formula & space group & theory & DOS near E$_{F}$ (about ±0.2 eV) [states/eV per atom] \\
\hline
SnIn$_{2}$GeS$_{4}$ & P2/m, no. 10 & mBEEF & 0.371 \\
Zn$_{3}$Ti & P6$_{3}$/mmc, no. 194 & mBEEF & 0.453 \\